DFT results

Au1 Pd4 Rh1 [C2/m, No. 12] by r2SCAN -> site moments (Rh) 1.24 μB, site moments (Au) 0.08 μB
K1 Mn4 O12 P3 [Pnma, No. 62] by r2SCAN+U shifted to the HSE06 gap -> refractive index at long wavelengths 1.65, electronic permittivity 2.71, refractive index at 589 nm 1.66, birefringence at long wavelengths 0.010, birefringence at 589 nm 0.011, Abbe number 59
Al1 Au1 Ni1 Ti1 [F4̄3m, No. 216] by r2SCAN -> plasma frequency 4.54 eV, rms Fermi velocity 4.45 ×10⁵ m/s, resistivity times mean free path 11.1 ×10⁻¹⁶ Ω m²
Ni1 Pt1 Y1 [Imma, No. 74] by r2SCAN -> resistivity times mean free path along worst axis 20.1 ×10⁻¹⁶ Ω m²